## cubic AlNbO$_{4}$ (aluminum niobium oxide) [F$\bar{4}$3m]
BLYP results
conduction-band effective mass: 2.52 m0

## Br2ICl [C2/m]
TASK results
remark: doubtful
conduction-band effective mass: 2.55 m0

## wurtzite BeS
rev-vdW-DF2 results
enthalpy of formation: -1.23 eV atom⁻¹
experiment: BeS (zincblende, F-43m): formation enthalpy = -56 kcal/mol, or -1.21 eV/atom (298.15 K, solution calorimetry)

## CoPt2Al4 [R-3m], +2.4% biaxial strain in the (0001) plane, other dimensions held
PBEsol results
remark: without LO-TO splitting
highest optical phonon frequency at Γ: 329 cm-1

## triclinic TlGaCl$_{5}$F [P1]
r2SCAN results
highest Gamma-point phonon wavenumber of the calculated cell: 440.2 cm-1
enthalpy of mixing ΔH$_{mix}$ from the R$\bar{3}$ end members TlGaF$_{6}$ and TlGaCl$_{6}$: 26.48 meV atom⁻¹

## orthorhombic Li$_{2}$CdGeS$_{2}$Te$_{2}$ [Fmm2]
r2SCAN results
average volume per atom: 25.8 Å3/atom

## Ti2WPt [Fm-3m]
MS-B86bl results
mean carrier speed at the Fermi energy: 3.689 10⁵ m/s

## chalcopyrite GaAlN$_{2}$, ε$_{biax}$ = +2.4% in the (100) plane
HSE06+BSE results
refractive index at λ = 589 nm from the Bethe–Salpeter equation: 2.275

## rhombohedral GaBP$_{2}$ [R3m], ε$_{biax}$ = +1% in the (0001) plane
HSE06 results
theoretical energy gap: 1.31 eV

## cubic LiVPtZn intermetallic [F$\bar{4}$3m]
HSE06 results
theoretical energy gap: 0.75 eV

## monoclinic Li$_{2}$PbGeS$_{3}$Se [Cm], (010)-plane biaxial strain: +2%, cell clamped out of plane
PBEsol results
average high-frequency dielectric constant: 8.030
long-wavelength index of refraction (isotropic average): 2.834

## tetragonal MgSnZn$_{2}$Te$_{4}$ (magnesium tin zinc telluride) [I$\bar{4}$], constrained to the CdSnZn$_{2}$Te$_{4}$ lattice
PET-OMAD-S (machine-learned potential) results
lowest optical-branch frequency at the BZ center (negative for an imaginary mode): 22.60 cm-1

## hexagonal ScPt$_{2}$Zn$_{3}$ intermetallic [P6/mmm]
HISS results
near-Fermi-level density of states (DOS, window half-width ≈ 0.2 eV): 0.480 states/eV per atom
Voigt–Reuss–Hill shear modulus: 50.59 GPa
E$_{Hill}$: 135.9 GPa
elastic modulus C$_{11}$: 202.1 GPa
elastic modulus C$_{12}$: 117.7 GPa
elastic modulus C$_{13}$: 92.53 GPa

## monoclinic SrCaHg$_{4}$ intermetallic [Cm]
r2SCAN results
remark: doubtful: the reference from which the result counts may be unsound
enthalpy of mixing ΔH$_{mix}$ from the Imma end members CaHg$_{2}$ and SrHg$_{2}$: 9.567 meV atom⁻¹

## orthorhombic Ta$_{3}$Ru intermetallic [Cmcm]
HSE06 results
enthalpy of formation: -0.34 eV atom⁻¹

## Ge3C [R-3m]
HSE06 results
near-Fermi-level density of states (DOS, window half-width ≈ 0.2 eV): 0.060 states/eV per atom